DFT results

compound  system  method  remark  result
α-cristobalite SiO₂(101) with 4.9 Q3 silanols (single Si-OH) per nm²  reaction O-AlEt2* + H2O + H2O → O-AlEt(OH)* + C2H6 + H2O (co-reactant's ligand exchange; following O-H* + AlEt3 → O-AlEt2* + C2H6; the grafted Al is bonded to one O and one OH of the surface), 1.63 nm² supercell  ωB97M-V//r²SCAN+rVV10 with a CCSD(T) cluster correction  r2SCAN+rVV10 missed its lab check on barriers  activation barrier from the adsorbed state 0.89 eV; relative energy of the transition state (zero = separated reactants) -0.52 eV; reverse activation energy from the adsorbed products 2.56 eV; maximum uphill energy along the full pathway through desorption, from any state to any later one 1.17 eV
otherwise clean Si(001) surface in its 2×1 reconstruction under −3.0% in-plane strain  reaction H* + H* → H2(g) (recombinative desorption) at the two atoms of one dimer (Si-H and Si-H), 2.22 nm² supercell  RPBE//r²SCAN+rVV10  r2SCAN+rVV10 missed its lab check on barriers  activation energy barrier (Ea) 2.29 eV; reverse activation energy from the adsorbed products 0.68 eV
(0001) surface of β-Si₃N₄ bearing 6.0 chlorine atoms and 6.0 NH groups per square nanometer  reaction Cl* + SiMe3(NMe2) → NMe2* + SiMe3Cl (SiMe3(NMe2) = (dimethylamino)trimethylsilane), surface cell area 1.50 nm²  HSE06-D3(BJ)//r²SCAN+rVV10  r2SCAN+rVV10 missed its lab check on barriers; the saddle covers only part of the step  Ea from the adsorbed state 3.83 eV; ΔETS (vs. separated reactants) 3.34 eV